Ba$_{2}$Zn$_{2}$OSe$_{2}$F$_{2}$ (I4/mmm, No. 139)
functional: optB88-vdW
effective mass of electrons: 0.34 m₀

CdMg5S5Se (P3m1)
functional: HSEsol
effective mass of electrons: 0.26 m₀

silver(I) metaphosphate (AgPO$_{3}$) (C2/m, No. 12)
functional: DFT (PBEsol)
effective mass of electrons: 0.41 m₀

Li2AgAsS4 (I-42m)
functional: MS2
effective mass of electrons: 0.60 m₀

K$_{3}$VSe$_{4}$ (I$\bar{4}$3m, No. 217)
functional: DFT-LDA
effective mass of electrons: 0.87 m₀

LiTaN$_{2}$ (I$\bar{4}$2d, No. 122)
functional: MS-B86bl
effective mass of electrons: 0.53 m₀

ordered MgSe$_{0.2}$Te$_{0.8}$ (I$\bar{4}$m2, No. 119)
functional: r2SCAN meta-GGA
effective mass of electrons: 0.24 m₀

CsRb5C2O6F2 (Pm)
functional: HSE06 hybrid DFT
effective mass of electrons: 0.56 m₀

MgTiRhAl (F$\bar{4}$3m, No. 216)
functional: HSE06 hybrid DFT
effective mass of electrons: 1.17 m₀

Na3Sr3P2Sb (P-62m)
functional: mBEEF
effective mass of electrons: 0.30 m₀

NaKPdC$_{2}$ (P3m1, No. 156)
functional: sX-LDA
effective mass of electrons: 0.38 m₀

ordered K$_{2}$NaAs$_{0.5}$Sb$_{0.5}$ (P$\bar{6}$m2, No. 187)
functional: DFT-LDA
effective mass of electrons: 0.12 m₀